First-principles data

Task: estimate the ωB97M(2)//PBE0-D3(BJ) result for the gas-phase reaction ZrCp2Cl2 + NH3 → ZrCpCl2(NH2) + CpH (remark: not checked against measurements; the barrier from the reactants' complex may be much higher).
Answer: activation enthalpy at 298 K (one step, from separated reactants) 149.6 kJ/mol

Q: What does ωB97M-V//PBE0-D3(BJ) give for the gas-phase reaction TaF4(NEt2) → TaHF4 + EtN=CHMe (remark: not checked against measurements; the saddle lies below the separated products)?
A: The activation enthalpy at 298 K (one step) is 166.6 kJ/mol, the Gibbs energy of activation at 298 K and 1 bar (one step) is 169 kJ/mol, the Gibbs energy of activation at 500 K and 1 bar (one step) is 169 kJ/mol and the Gibbs energy of activation at 700 K and 1 bar (one step) is 169 kJ/mol.